Calculated properties

crystal  symmetry  functional  result
TiCuAu  No. 107  r2SCAN meta-GGA  unscreened plasma energy of the conduction electrons 2.55 eV; lowest of the three principal unscreened plasma energies 1.67 eV; position of the lowest plasmon resonance 11.90 eV; absorptance averaged over the solar spectrum in the opaque limit 48 %; visible transmittance T_vis at a film thickness of 10 nm 26 %; hyperbolic spectral bandwidth Δ(ħω) 0.02 eV
Nb2Be17  R-3m  r2SCAN meta-GGA  unscreened plasma energy of the conduction electrons 4.43 eV; lowest of the three principal unscreened plasma energies 4.32 eV; position of the lowest plasmon resonance 19.97 eV; absorptance averaged over the solar spectrum in the opaque limit 44 %; visible transmittance T_vis at a film thickness of 10 nm 26 %; hyperbolic spectral bandwidth Δ(ħω) 0.00 eV
CoAl₂  No. 70  r2SCAN meta-GGA  unscreened plasma energy of the conduction electrons 3.99 eV; lowest of the three principal unscreened plasma energies 3.34 eV; position of the lowest plasmon resonance 18.81 eV; absorptance averaged over the solar spectrum in the opaque limit 45 %; visible transmittance T_vis at a film thickness of 10 nm 35 %; hyperbolic spectral bandwidth Δ(ħω) 0.00 eV
BaPd2Sn5  Immm  r2SCAN meta-GGA  unscreened plasma energy of the conduction electrons 4.66 eV; lowest of the three principal unscreened plasma energies 3.42 eV; position of the lowest plasmon resonance 11.73 eV; plasmonic figure of merit −ε′/ε″ at 633 nm 0.58; absorptance averaged over the solar spectrum in the opaque limit 32 %; visible transmittance T_vis at a film thickness of 10 nm 24 %
Hf₂Ni₉As  No. 123  r2SCAN meta-GGA  unscreened plasma energy of the conduction electrons 1.94 eV; lowest of the three principal unscreened plasma energies 1.02 eV; position of the lowest plasmon resonance 17.51 eV; plasmonic figure of merit −ε′/ε″ at 633 nm 0.03; absorptance averaged over the solar spectrum in the opaque limit 41 %; visible transmittance T_vis at a film thickness of 10 nm 18 %
AgIn₆Ga₂  No. 12  r2SCAN meta-GGA  unscreened plasma energy of the conduction electrons 7.12 eV; lowest of the three principal unscreened plasma energies 5.67 eV; position of the lowest plasmon resonance 11.27 eV; plasmonic figure of merit −ε′/ε″ at 633 nm 1.8; absorptance averaged over the solar spectrum in the opaque limit 14 %; visible transmittance T_vis at a film thickness of 10 nm 14 %
HfAu₄Zn₂  No. 166  r2SCAN meta-GGA  unscreened plasma energy of the conduction electrons 5.28 eV; lowest of the three principal unscreened plasma energies 4.13 eV; position of the lowest plasmon resonance 11.82 eV; plasmonic figure of merit −ε′/ε″ at 633 nm 0.50; absorptance averaged over the solar spectrum in the opaque limit 31 %; visible transmittance T_vis at a film thickness of 10 nm 26 %
CaIrZnGa  No. 36  r2SCAN meta-GGA  unscreened plasma energy of the conduction electrons 4.24 eV; lowest of the three principal unscreened plasma energies 1.85 eV; position of the lowest plasmon resonance 13.56 eV; plasmonic figure of merit −ε′/ε″ at 633 nm 0.48; absorptance averaged over the solar spectrum in the opaque limit 39 %; visible transmittance T_vis at a film thickness of 10 nm 30 %